| Compound | Symmetry | System | Method | Remark | Result |
|---|---|---|---|---|---|
| tetragonal FePd4Au3 | P4/mmm | - | r2SCAN + spin-orbit coupling | - | MAE density -0.89 MJ/m³ |
| Aurivillius-phase Bi2W2O9 | Pbcn | bismuth-on-tungsten antisite defect (BiW) | r2SCAN with HSE06 band edges | - | (0/−1) thermodynamic transition level above the valence band edge 0.71 eV; (0/−1) thermodynamic transition level below the conduction band edge 2.86 eV |
| tetragonal HfNiIrGa | I-4m2 | - | DFT-r2SCAN | - | V_zz at the Ir nucleus -12.1 ×10²¹ V/m²; quadrupole asymmetry parameter for iridium 0.00; magnitude of C_Q(Ir) 239 MHz; highest ν_NQR(Ir) 120 MHz |
| Ca4SbAsO | I4mm | - | r2SCAN + spin-orbit coupling | - | intrinsic conductivity normalised by the relaxation time τ at 600 K 5.7e-06 ×10¹⁸ per Ω m s |
| monoclinic Sr2Ir2Al | C2/c | - | DFT-r2SCAN | - | magnitude of C_Q(Ir) 590 MHz; highest ν_NQR(Ir) 298 MHz |
| rock-salt BaO | Fm-3m | yttrium on the barium site (YBa), in the growth that favours it most | r2SCAN with HSE06 band edges | further charges may be stable | E_form (E_F at midgap) -1.08 eV |
| monoclinic In2Te2S | C2/m | - | r2SCAN + spin-orbit coupling | - | intrinsic thermopower along the most conductive direction at 600 K -522 uV/K |
| monoclinic Sr2TbPaP4 | P2/m | - | r2SCAN+rVV10 | 4f levels left out | DFT+SOC formation energy -1.552 eV/atom |